DFT results

the tantalum tungsten tin selenide Ta2WSnSe8 in P3m1, #156 was studied in HSE06 hybrid DFT, where its density of states within about 0.4 eV of the Fermi energy equals 0.344 states/eV per atom.

Hf4IrAg intermetallic in P4/mmm, #123 was studied in r2SCAN meta-GGA, where its density of states within about 0.4 eV of the Fermi energy equals 0.528 states/eV per atom and its highest zone-center phonon frequency of the computed cell equals 177.4 cm^-1.

the nickel palladium oxide Ni3PdO4 in Fmmm, #69 was studied in DFT (PBEsol), where its density of states within about 0.4 eV of the Fermi energy equals 0.461 states/eV per atom, its Hill-averaged shear modulus GH equals 50.92 GPa, its Young's modulus (Voigt–Reuss–Hill average) equals 141.0 GPa, its highest zone-center phonon frequency of the computed cell equals 648.5 cm^-1, its excess enthalpy over a mechanical mixture of P42/mmc PdO and P42/mmc NiO equals 8.552 meV atom⁻¹ and its Poisson's ratio νH in the Hill approximation equals 0.384.

Within HSE06 hybrid DFT, ordered Ta0.25Nb0.75B in Cm, #8 is found to have a density of states within about 0.4 eV of the Fermi energy of 0.200 states/eV per atom.

SnZr3STe7 in P3m1, #156 was studied in r2SCAN meta-GGA, where its density of states within about 0.4 eV of the Fermi energy equals 0.247 states/eV per atom.

Within DFT-LDA, Ti6CN5 in P-31m, #162 is found to have a density of states within about 0.4 eV of the Fermi energy of 0.346 states/eV per atom.

Within r2SCAN meta-GGA, Sc9Hf2Zr intermetallic in Immm, #71 (uniaxially strained by -1.5% along [010]) is found to have a density of states within about 0.4 eV of the Fermi energy of 1.493 states/eV per atom, an energy relative to the unstrained structure of 0.458 meV atom⁻¹ and a uniaxial stress (tension positive) of -0.597 GPa.

the tungsten titanium molybdenum telluride WTiMo2Te8 in Pmm2, #25 (P = 1 GPa) was studied in rVV10, where its density of states within about 0.4 eV of the Fermi energy equals 0.481 states/eV per atom.

Within r2SCAN meta-GGA, Ti2BiSbAs2 in Cm, #8 is found to have a density of states within about 0.4 eV of the Fermi energy of 0.331 states/eV per atom, a highest zone-center phonon frequency of the computed cell of 299.5 cm^-1 and an excess enthalpy over a mechanical mixture of Fmm2 Ti2BiSb3 and Fmm2 Ti2BiAs3 of 9.174 meV atom⁻¹.

Within HSE06 hybrid DFT, HfTiTa6Si4 in Amm2 is found to have a density of states within about 0.4 eV of the Fermi energy of 0.439 states/eV per atom, a Hill-averaged shear modulus GH of 129.9 GPa, a Young's modulus (Voigt–Reuss–Hill average) of 323.5 GPa, a highest zone-center phonon frequency of the computed cell of 438.2 cm^-1, an excess enthalpy over a mechanical mixture of Fmm2 HfTa3Si2 and Fmm2 TiTa3Si2 of 0.438 meV atom⁻¹ and a Poisson's ratio νH in the Hill approximation of 0.245.

Au2Ag8InSb in C2/m was studied in r2SCAN meta-GGA (remark: doubtful), where its density of states within about 0.4 eV of the Fermi energy equals 0.242 states/eV per atom and its excess enthalpy over a mechanical mixture of Cmmm AuAg4In and Cmmm AuAg4Sb equals 0.551 meV atom⁻¹.

HfMnFe6Al4 intermetallic in C2/m, #12 was studied in rMS-RPBEl, where its density of states within about 0.4 eV of the Fermi energy equals 0.820 states/eV per atom, its spin polarization near the Fermi level equals -33.59 % and its largest on-site spin moment equals 2.528 μ_B.